First-principles data

| crystal | space group | theory | bulk modulus B [GPa] |
|---|---|---|---|
| Pb1 Se4 Sn3 | Pm-3m, cubic | r2SCAN | 54 |
| Cd3 S2 Te2 Zn1 | Cmm2, orthorhombic | PBEsol | 52 |